First-principles data

CH3CH2C(O)CHCCHC adsorbed on Ru(0001) by rev-vdW-DF2 (remark: this method missed its lab check) => formation energy relative to CH<sub>4</sub>(g), H<sub>2</sub>O(g) and H<sub>2</sub>(g) 5.44 eV
Rh(CH3C(O)CHC(CH2)O)(C2H4)2 adsorbed on Rh(111) precovered with 23.5 B per nm², supercell area of 1.57 nm² by r2SCAN+rVV10//rev-vdW-DF2 (remark: the same calculation in rev-vdW-DF2 missed its lab check on clean surfaces; the surface itself rearranges; the layer rearranges into a lower form than its reference; the search may have missed a lower arrangement of the layer; the slab's lower magnetic state isn't used) => E<sub>form</sub> using solid Rh and CH<sub>4</sub>, H<sub>2</sub>O and H<sub>2</sub> gases as references 7.42 eV
Mo(cyclo[C(CHCH3)CHCHCHCHCH])(PhEt) adsorbed on Mo(110) precovered with 9.1 O per nm², 1.75 nm² cell, PhEt: ethylbenzene by rev-vdW-DF2 (remark: this method missed its lab check on clean surfaces) => ΔE<sub>f</sub> (vs. Mo(s), CH<sub>4</sub>(g), H<sub>2</sub>(g)) 13.40 eV
interstitial F in amorphous InGaZnO4, at a site where it rests at charge -1 as a fluoride ion, with F bonded to In at 2.10 Å, In at 2.23 Å, Fermi level at the conduction band minimum, against ½F2 by HISS (remark: a learned potential made the glass; not checked against measurements; one site in one model) => energy of formation for charge state -1 -3.72 eV
SiHF/TiSi<sub>2</sub>(021) adsorption system (C49 phase, Si outermost layer, axes ordered a < c < b) by r2SCAN+rVV10//rev-vdW-DF2 (remark: the same calculation in rev-vdW-DF2 missed its lab check) => formation energy relative to HF(g), SiH<sub>4</sub>(g) and H<sub>2</sub>(g) -1.87 eV
CCC adsorbed on the Al/Rh termination of RhAl(110) by r2SCAN+rVV10//rev-vdW-DF2 (remark: the same calculation in rev-vdW-DF2 missed its lab check) => formation energy relative to CH<sub>4</sub>(g) and H<sub>2</sub>(g) 7.07 eV
BH adsorbed on the Ir(211) surface by rev-vdW-DF2 (remark: this method missed its lab check) => formation energy relative to BH<sub>3</sub>(g) and H<sub>2</sub>(g) -2.54 eV